{"compound": "molybdenum carbide MoC", "space_group": "P-6m2", "system": "vacancy-mediated migration of ruthenium, on Mo's site, paired with a vacancy of Mo, rich limits set by the pure elements or spontaneous vacancies, ignoring other compounds", "method": "PBEsol on r²SCAN geometries", "remark": "the same calculation in r2SCAN missed its lab check; diffusion in real samples may be far faster", "Q with thermal equilibrium vacancies (Mo-rich limit) [eV]": 9.50, "Q with thermal equilibrium vacancies (C-rich limit) [eV]": 9.05}
{"compound": "interstitial H in amorphous In-Ga-Zn oxide (In:Ga:Zn = 2:1:3)", "system": "mean over sites", "method": "DD-PBE0", "remark": "a learned potential made the glass; not checked against measurements; some of its traps are shallow in r2SCAN, and may ionise in a larger cell", "total energy of the O–H configuration with two electrons trapped nearby minus that of the hydride, both at charge -1 [eV]": -0.49}
{"compound": "gaseous NbO(OH)2", "system": "name: dihydroxooxoniobium", "method": "ωB97M-V without VV10//ωB97X-D3(BJ)", "dipole moment [D]": 1.35}
{"compound": "yttrium cobalt carbide YCoC2", "space_group": "Amm2", "system": "r2SCAN structure, axes a < b < c", "method": "LAK + Boltzmann transport with a constant relaxation time", "remark": "the same calculation in r2SCAN missed its lab check on Hall coefficients for a constant mean free path; the mean Hall coefficient's sign depends on the scattering that is assumed", "ordinary Hall effect (OHE) coefficient in a weak a-axis magnetic field at 295 K (negative for electrons) [×10⁻¹⁰ m³/C]": 5.39, "ordinary Hall coefficient R0 at 295 K in a weak field parallel to b (negative for electron-like carriers) [×10⁻¹⁰ m³/C]": 2.77, "low-field ordinary Hall coefficient RH at 295 K for B ∥ c [×10⁻¹⁰ m³/C]": -9.16, "ordinary RH at 295 K (low-field limit, directional average, negative if electron-like) [×10⁻¹⁰ m³/C]": -0.335}
{"compound": "OH-passivated 4H-SiC(0001) (one Si–OH bond per topmost Si)", "system": "reaction O-H* + MoF6 → O-MoF5* + HF, 0.98 nm² cell", "method": "rev-vdW-DF2//r²SCAN+rVV10", "remark": "r2SCAN+rVV10 missed its lab check on barriers; a higher saddle may lie on the way; on the hexagonally stacked one of this polytype's two terraces", "ΔE‡ relative to the separated reactants [eV]": 0.14}
{"compound": "β-Si3N4(0001) surface terminated with 6.0 NH2 and 6.0 NH per nm²", "system": "band of the Hf-O stretch of O bonded to C and Hf (mixed with the torsion of NH2 bonded to Si; one mode per cell) at the reacting site after the step N-H* + Hf(MeCp)2Me(OMe) → N-Hf(MeCp)2(OMe)* + CH4, 1.5 nm² cell", "method": "rev-vdW-DF2", "remark": "not checked against measurements; the product may have lower forms; less sure, as it couples to atoms that were held", "IR intensity per cell with the field normal to the surface [km/mol]": 0.6}
{"compound": "a-In-Zn-O (cation ratio In:Zn = 1:1)", "system": "In atom (bonded to 5 O at 1.99 to 2.23 Å), defect-free, quenched sample 3", "method": "LAK on r²SCAN geometries", "remark": "such values missed their lab check, which had only other elements; a learned potential made the glass", "¹¹⁵In C_Q [MHz]": -143}
{"compound": "OH-terminated α-cristobalite SiO2(101), 4.9 single SiOH/nm²", "system": "reaction O-HfI3* + H2S → O-HfI2(SH)* + HI (co-reactant's ligand exchange; following O-H* + HfI4 → O-HfI3* + HI; the grafted Hf is bonded to one O and one OH of the surface), 1.63 nm² cell", "method": "HSE06-D3(BJ)//r²SCAN+rVV10", "remark": "r2SCAN+rVV10 missed its lab check on barriers", "activation energy with respect to the adsorbed reactant [eV]": 0.95, "ΔETS with reactants at infinite separation as reference [eV]": 0.35, "barrier for the back reaction of the adsorbed products [eV]": 0.22, "max(Ej − Ei) over all states i and later states j of the reaction path, including the desorbed state [eV]": 1.18}
{"compound": "CaZrO3 perovskite", "system": "(110) film at +2% biaxial strain, space group Pnma", "method": "DD-PBE0 on r²SCAN+rVV10 geometries", "remark": "not checked against measurements", "calculated energy band gap [eV]": 6.12}
{"compound": "amorphous In-Ga-Zn oxide (In:Ga:Zn = 1:1:2)", "system": "nearest metal to an H on metal at an O vacancy holding one H (charge +1)", "method": "LAK on r²SCAN geometries", "remark": "such values missed their lab check; a learned potential made the glass; some sites include a lasting rearrangement of the glass", "max abs(C_Q) of ⁷¹Ga for 5 sites with Ga as that atom [MHz]": 18.1, "1σ spread of the ⁷¹Ga NQCC (C_Q, absolute value) across 5 Ga-occupied sites [MHz]": 2.4}
{"compound": "amorphous TiO2 with 4.1 OH/nm²", "system": "reaction [C6H6N]* + MoCl5 → Cl* + [C6H6N]MoCl4 at a full inhibitor layer of aniline (bound by aniline + OH* → C6H6N* + H2O; 2.7 per nm²), 1.46 nm² cell", "method": "optB88-vdW//r²SCAN+rVV10", "remark": "not checked against measurements; one patch of a glass that a learned potential made", "reaction energy between isolated reactants and isolated products [eV]": -0.52}
{"compound": "Si(100)-(2×1), with one Cl on each dimer atom", "system": "reaction SiH3Cl → SiH3* + Cl* (opening one of the surface's Si-Si bonds), 1.18 nm² cell, gas at 10 Pa", "method": "transition-state theory on optB88-vdW//r²SCAN+rVV10", "remark": "r2SCAN+rVV10 missed its lab check on sticking probabilities; with estimated vibrations", "common logarithm of the forward reaction rate coefficient (per second, from the adsorbed state) at 250 °C": -16.4}
{"compound": "isolated Tc⁰–Ir⁰ atom pair", "system": "lowest electronic state found, head-on collision, by centre-of-mass energy", "method": "scalar-relativistic Hartree-Fock", "remark": "not checked against measurements; lacks spin-orbit coupling, which matters here", "distance of closest approach at 3 eV [Å]": 1.988, "distance of closest approach at 10 eV [Å]": 1.678, "distance of closest approach at 30 eV [Å]": 1.424, "distance of closest approach at 100 eV [Å]": 1.178}
{"compound": "amorphous Ga2O3", "system": "Ga atom (bonded to 5 O; 2.94 Å from the defect) at interstitial H (charge -1; as H on metal; nearest metals Ga at 1.5 Å, Ga at 2.9 Å, Ga at 2.9 Å, Ga at 3.0 Å and Ga at 3.3 Å)", "method": "DFT-r2SCAN", "remark": "such values missed their lab check; a learned potential made the glass; usually not the lowest form at this charge; the sign means little, as η is near 1", "⁷¹Ga quadrupole coupling constant (C_Q) [MHz]": -12.4, "asymmetry parameter η of the electric field gradient tensor": 0.99}
{"compound": "Zr-doped anatase TiO2 (1 Zr replacing Ti per 8 f.u.)", "system": "(101) film at -2% biaxial strain, space group Cm, the ideal anatase cell's axes, single domain at 0 K and fixed strain", "method": "DFT (LDA)", "remark": "the same calculation in r2SCAN+rVV10 missed its lab check; r2SCAN+rVV10 missed a lab check of how strain shifts anatase's soft mode", "P_ind normal to the film (E = 1 MV/cm, softer sense) [μC/cm2]": 5.90, "out-of-plane energy storage density at 1 MV/cm (softer polarity) [J/cm³]": 3.02}
{"compound": "gas-phase dissociation GeH3(iBu) → GeH2(iBu) + H", "method": "r²SCAN-D4//ωB97X-D3(BJ)", "remark": "not checked against measurements", "bond dissociation energy at 0 K [eV]": 3.45}
{"compound": "orthorhombic Pca2_1 HfO2 doped with Si on 3.12% of the cation sites, with uncompensated vacancies on 3.12% of the O sites", "system": "stress-free, one quasi-random Hf31SiO62 cell, uniform polarization reversal through the tetragonal structure", "method": "r²SCAN+rVV10", "remark": "this method missed its lab check; the tetragonal structure is distorted; real films switch at far lower fields", "Ec,int from the path's maximum slope, forward direction [MV/cm]": 17.8, "ideal coercive field from the steepest point of the switching energy profile, backward [MV/cm]": 15.0}
{"compound": "reaction Ru(acac)* + O* → Ru* + CH3C(O)2CHC(CH3)O* on Ru(0001)", "system": "acac: acetylacetonate", "method": "rev-vdW-DF2", "remark": "this method missed its lab check; the saddle is only one stage's, and another may be higher; DFT didn't follow the whole path", "ΔE‡ from the separately adsorbed reactants [eV]": 1.67}
{"compound": "gas-phase reaction GeF4 → GeF3 + F", "method": "ωB97M(2)//PBE0-D3(BJ)", "bond-breaking enthalpy at 298 K [kJ mol⁻¹]": 516.2}
{"compound": "clean (110) surface of tungsten", "system": "bis(cyclopentadienyl)dihydridomolybdenum adsorbed on a full inhibitor layer of aniline (bound by aniline → C6H6N* + ½ H2; 2.0 per nm²), less one molecule per cell,, 1.48 nm² cell", "method": "transition-state theory on optB88-vdW//r²SCAN+rVV10", "remark": "not checked against measurements; with estimated vibrations", "Arrhenius desorption activation energy of the intact molecule at 250 °C [eV]": 4.04, "log10[k_des,mol (s⁻¹)] at 150 °C": -30.3, "log10[k_des,mol (s⁻¹)] at 250 °C": -21.0, "log10[k_des,mol (s⁻¹)] at 350 °C": -14.8}
{"compound": "the reaction Al(C2H5)(dmap)* → Al(dmap)* + C2H5* on Al/Ni-terminated NiAl(110)", "system": "dmap: 1-dimethylamino-2-propoxide", "method": "rev-vdW-DF2", "remark": "this method missed its lab check", "ETS − EIS, with the adsorbed reactant as initial state [eV]": 1.02}
{"compound": "amorphous Al2O3 with 7.2 OH/nm²", "system": "reaction O-[C3H9Si]* + Ru(EtCp)2 → O-Ru(EtCp)* + [C3H9Si]EtCp (Ru(EtCp)2 = bis(ethylcyclopentadienyl)ruthenium) at a full inhibitor layer of (dimethylamino)trimethylsilane (bound by SiMe3(NMe2) + H* → SiC3H9* + C2H7N; 2.7 per nm²), 1.11 nm² cell", "method": "optB88-vdW//r²SCAN+rVV10", "remark": "not checked against measurements; a higher saddle may lie on the way; from a constrained structure, not a true saddle; one patch of a glass that a learned potential made; the slab has a lower form", "ΔE‡ relative to the separated reactants [eV]": 3.15, "energy barrier with respect to the adsorbed state [eV]": 4.20}
{"compound": "polar orthorhombic (Pca21) ZrO2 with Cd on 6.25% of the cation sites and compensating vacancies on 3.12% of the O sites", "system": "stress-free, one quasi-random Zr30Cd2O62 cell", "method": "r²SCAN+rVV10", "remark": "not checked against measurements", "lattice parameter a [Å]": 5.271, "cell parameter b [Å]": 5.058, "c [Å]": 5.121}
{"compound": "amorphous InGaZnO4", "system": "O atom (bonded to 1 In, 1 Ga and 2 Zn; 3.70 Å from the defect) at interstitial H (charge +1; as a hydroxyl; nearest metals Zn at 2.5 Å, Ga at 2.5 Å, In at 2.6 Å, In at 3.4 Å and In at 3.4 Å)", "method": "HSE06 on r²SCAN geometries", "remark": "such values missed their lab check; a learned potential made the glass", "NQCC C_Q for ¹⁷O [MHz]": -1.71}